{"formula": "SiH3(NiPr2) adsorbed on TiN(111), with a full layer of NH in the places of the next N", "case": "coverage 1.08 per nm², intact", "xc": "r2SCAN+rVV10", "remark": "an idealized termination", "deformation energy of the surface [eV]": 0.01, "deformation energy of the adsorbate [eV]": 0.00, "interaction energy of the deformed adsorbate and surface [eV]": -0.65, "nonlocal dispersion term of the adsorption energy [eV]": -0.49}